Calculated properties

formula; space group; case; theory; remark; result
bixbyite indium sesquioxide; No. 206; oxygen–molybdenum complex (O(i)–Mo(In)), charge 0, spin 1/2, on the In site with 6 O at a mean 2.19 Å, about C1 symmetry, nucleus: In with 6 O at 2.12 to 2.22 Å, 3.32 Å from the atom with the most spin; r2SCAN on HSE06 geometries; -; Voronoi spin population of the atom 0.005 electrons
a-In–Ga–Zn–O with cation ratio In:Ga:Zn = 3:1:1; -; In atom (bonded to 5 O at 2.07 to 2.23 Å), defect-free, quenched sample 6; HSE06 on r2SCAN geometries; "such values missed their lab check, which had only other elements; a learned potential made the glass"; ¹¹⁵In nuclear quadrupole coupling constant (C_Q) -170 MHz
4H-carborundum; -; silicon–gallium complex (SiC–GaSi), in its lowest form at each charge; DFT-r2SCAN; "the pair may not be bound; not checked against measurements"; "lowest of the three principal elastic dipole components, charge -1, Fermi level pinned to the VBM (positive = lattice dilation) 24.5 eV; intermediate principal component of the defect elastic dipole in charge state -1, Fermi energy at the valence-band maximum, positive for a defect that expands the host 26.9 eV; largest principal value of the elastic dipole tensor in charge state -1 with the Fermi level at the VBM (positive for lattice expansion) 31.2 eV"
GaAs (gallium(III) arsenide); -; beryllium–arsenic complex (BeGa–AsGa), charge 0, spin 1/2, about Cs symmetry, nucleus: As with 3 Ga at 2.46 to 2.47 Å and 1 As at 2.58 Å, with the most spin; DFT-HSE06; -; "CQ(⁷⁵As) 115 MHz; asymmetry parameter η 0.03; Voronoi spin population of the atom 0.206 electrons; site-projected net spin of s character (PAW sphere) 0.013 electrons; PAW-sphere p spin population of the atom 0.102 electrons"
F at a subsurface interstitial site of the CsCl-structured RuSi(110) surface terminated by both Ru and Si; -; 1.4 F atoms/nm², most stable site 2.15 to 4.3 Å deep; rev-vdW-DF2; this method missed its lab check on pure metals; "E_abs of F (gas ref. HF − 0.5 H2, exothermic negative) 4.06 eV; energy relative to adsorbed F 4.97 eV"
solid Mn(C3HF4)(CO)5 (C3HF4 has SMILES FC(F)=[C-]C(F)F); -; molecular crystal, space group P21/c, 4 formula units per primitive cell; rev-vdW-DF2; "this method missed its lab check on differences between like compounds; melting and decomposition are ignored; this method overstates metal-organics' vapor pressures, on average over tenfold; this functional's sublimation energies depend on the pseudopotentials"; "vapour pressure at -50 °C expressed as log₁₀(p/Pa) -0.7; vapour pressure at 0 °C expressed as log₁₀(p/Pa) 2.6; vapour pressure at 25 °C expressed as log₁₀(p/Pa) 3.8; vapour pressure at 50 °C expressed as log₁₀(p/Pa) 4.9; temperature for a sublimation pressure of 1 Torr 265 K"
wurtzite GaN; P63mc; Li on Ga's site next to Sc on Ga's site, net spin 1 μB at charge -1 and 0 μB at charge -2; DFT-r2SCAN; "from an extrapolated curve; such values missed their lab check"; "E(q = -1, Req of q = -2) − E(q = -1, Req of q = -1) 0.29 eV; Huang–Rhys factor in charge state -1, starting from the geometry of charge state -2 6.8"
tetragonal SiO2 (silicon dioxide); No. 92; α-cristobalite structure, in tension along [100], other stresses relaxed; DFT-PBEsol; "the structure may change to another form before the highest stress; past the peak, where the crystal may have given way"; tensile Cauchy stress σ at a strain of 37.5% 42.7 GPa
migration of C atoms through the bulk molybdenum lattice; -; -; r2SCAN+rVV10; the same calculation in r2SCAN missed its lab check; migration energy of the C interstitial 1.34 eV
gaseous Nb(O)H2; -; name: dihydridooxoniobium; G0W0@ωB97X-D3(BJ)//ωB97X-D3(BJ); not checked against measurements; ionization energy of occupied level 7, counted from the highest, degenerate levels grouped 27.4 eV
polar Pca2₁ phase of ZrO2 with 6.25 cat.% La and compensating vacancies on 1.56% of O sites; -; (001) film at +3% biaxial strain, one quasi-random Zr30La2O63 cell, uniform polarization reversal with oxygen crossing the cation planes, through Pbcm; r2SCAN+rVV10; "this method missed its lab check; real films switch at far lower fields"; "intrinsic coercive field for forward switching, from the steepest slope of the energy path 13.9 MV/cm; ideal coercive field from the steepest point of the switching energy profile, backward 13.5 MV/cm"
monoclinic HfO2(-111) hydroxylated to 2.3 bridged and 2.3 terminal OH groups/nm²; -; "C atom (in C16H41HfN4; bonded to 2 H, N and C; C-N 1.48 Å, C-C 1.52 Å; one of 3 alike) of reacted Hf(NEt2)4 (turned into C16H41HfN4 (with H from the slab, on O)), coverage 0.57 per nm²"; r2SCAN ΔSCF on r2SCAN+rVV10 geometries; "its lab check passed, but had no case like this; other products may be lower"; EB(C 1s) (adsorbate-free surface E_vac = 0, calibrated to one experimental line) 290.60 eV
fluorinated wurtzite ZnO(10-10) with 11.9 F/nm²; -; ligand transfer F* + Htfac → tfac* + HF (tfac = trifluoroacetylacetonate), which hands tfac to a top Zn atom (originally bonded to 4 F and 1 O), 1.34 nm² cell; r2SCAN+rVV10; "this method missed its lab check on barriers; a higher saddle may lie on the way; the barrier may be largely the molecule's release from another site; the surface is metastable, as it has a lower form"; "intrinsic barrier from the adsorbed state 0.49 eV; transition state energy with respect to the separated reactants -0.63 eV; reverse activation energy from the adsorbed products 0.22 eV; overall barrier including desorption (largest rise from any state to a later one) 0.72 eV"
amorphous In-Ga-Zn oxide (In:Ga:Zn = 1:3:2); -; "Ga atom (bonded to 4 O; 2.98 Å from the defect) at interstitial H (charge +1; as a hydroxyl; nearest metals Zn at 2.3 Å, Ga at 2.3 Å, Zn at 2.8 Å, Ga at 2.9 Å and Ga at 3.0 Å)"; DFT-r2SCAN; "not checked against measurements; a learned potential made the glass; includes a lasting rearrangement of the glass; without the cell's charged background, about 0.2 eV higher per unit of positive charge; with the core hole its sign may differ"; "ΔEB(Ga 1s, initial state) with respect to the pristine-film Ga average 0.54 eV; initial-state contribution to the Ga 1s binding energy shift, referenced to the same atom with no defect present 0.14 eV"
interstitial F at the coincidence interface of Pnma NiSi(010) with Ta-terminated WC-type TaN(0001); -; one solute atom per 1.42 nm², matched at 5:19 surface cells, rotated by 7.4°, TaN strained by 3.5% and -3%; RPBE; "the same calculation in r2SCAN missed its lab check; an idealized interface, with no sites tried inside the TaN; the conductor would break within itself first"; Rice-Wang ΔW_sep per solute, solute retained on the cleaved TaN surface (< 0 embrittling) -3.16 eV
non-crystalline In-Zn oxide of metal composition In:Zn = 1:5; -; "O atom (bonded to 2 In and 2 Zn; 3.74 Å from the defect) at interstitial H (charge -1; as H on metal; nearest metals Zn at 1.7 Å, In at 1.9 Å, Zn at 2.7 Å, Zn at 2.8 Å and Zn at 3.0 Å)"; DFT-r2SCAN; "not checked against measurements; a learned potential made the glass; usually not the lowest form at this charge; includes a lasting rearrangement of the glass; without the cell's charged background, about 0.2 eV higher per unit of positive charge; with the core hole its sign may differ"; "ΔEB(O 1s, initial state) with respect to the pristine-film O average 0.08 eV; initial-state contribution to the O 1s binding energy shift, referenced to the same atom with no defect present 0.26 eV"
hexagonal TaSi2 (tantalum disilicide); No. 180; isolated 2.4 nm thick (0001) slab, 11 atomic layers, 300 K, current along [10-10]; DFT-r2SCAN; not checked against measurements; "ballistic electrical conductance per unit transverse length 11.8 G₀/nm; Sharvin conductance per unit cross section GSh/A 0.381 ×10¹⁵ S/m²; ballistic conductance per unit area relative to bulk 1.07; conductivity ratio σ/σ_bulk assuming equal, constant relaxation times 0.736"
gas-phase pre-insertion complex of PtCl2(CO)2 and SiHCl leading to Pt(SiHCl2)Cl(CO)2; -; singlet; ωB97X-D3(BJ); -; "r_Pt–Cl (bond cleaved in the reaction) 2.33 Å; Mayer bond order of the Pt–Cl bond broken in the reaction 0.60; separation of the platinum and silicon atoms between which the reaction forms a bond 3.27 Å; Pt–Si Mayer BO (bond made in the reaction) 0.08; separation of the silicon and chlorine atoms between which the reaction forms a bond 2.43 Å; Si–Cl Mayer BO (bond made in the reaction) 0.53"
MFM capacitor at V = 0 (film: Pca21 HfO2 (001), both electrodes: TiN (111) with Ti termination); -; 8 cation planes thick, rock-salt TiN strained to fit the film, abrupt single-domain model, polarization counted from cubic fluorite, with 1/2 O added and 1/2 H added for each outermost cation at its top interface, polarized toward the top interface; TASK on r2SCAN+rVV10 geometries; not checked against measurements; top-interface CBO shift from the stoichiometric-interface value -0.18 eV
zircon-type hafnium orthosilicate; -; diffusion of interstitial gold, path: the lowest for long-range travel along one line, charge -1; DFT-r2SCAN; "a rival form or path lies close; not checked against measurements"; "lowest principal component of the activation elastic dipole tensor, transition state minus the orientation average of the ground state (positive if the crystal expands) -4.2 eV; middle eigenvalue of ΔP = P_saddle − ⟨P_ground state⟩, with ⟨ ⟩ the average over orientations (positive for lattice expansion) 0.0 eV; largest principal value of the saddle-point elastic dipole tensor relative to the orientationally averaged ground-state dipole tensor (positive for lattice expansion) 6.2 eV"
cleavage of the Si–O bond by H3PO4 in water for the Si(OH)3-OSi(OH)3 cluster model of SiO2; -; 1 further explicit water, etchant at 1 mol/L, a second alternative to the lowest path found, associative path; ωB97M-V/C-PCM//B3LYP-D4; this method missed its lab check; ΔG‡ at 25 °C (maximum rise in G from the reactants or any prior minimum) 87.7 kJ/mol
Mo atom inserted into amorphous Zr2Al2O7; -; charge +5, Fermi level at mid-gap, mean over cells' lowest sites; DD-PBE0 on r2SCAN geometries; "not checked against measurements; a learned potential made the glass"; E_sol vs. isolated Mo atom -4.60 eV
SiH4* → SiH3* + H* on Si-terminated C54-TiSi2(111) with preadsorbed N(CH3)2 at 3.7 nm⁻²; -; 1.36 nm² cell; r2SCAN+rVV10//rev-vdW-DF2; "the same calculation in rev-vdW-DF2 missed its lab check on clean surfaces' barriers; the barrier may be far too high, as the top wasn't joined to the reactant; any barrier to entering the layer is left out; no saddle, as the path falls straight to the products"; apparent barrier along the proposed path, referenced to the gas-phase reactant 0.17 eV
a-HfO2-coated a-InGaZn4O7; -; "N on O's site with added H (charge 0; 6.8 Å into the amorphous InGaZn4O7 from the interface; nearest its centre are H at 0.5 Å, N at 0.5 Å and Ga at 2.0 Å) in a stack"; PBEsol on HSE06 geometries; "atoms' shifts narrowly missed their lab check; one small model of the interface"; "initial-state O 1s XPS shift produced by the defect at a single atomic site 3.3 Å from its center 0.03 eV; defect-induced O 1s core-level binding energy shift (initial-state approximation, mean of 3 atoms at 3.4 Å from the defect centre) 0.09 eV; initial-state Ga 2p XPS shift produced by the defect at a single atomic site 3.6 Å from its center 0.07 eV"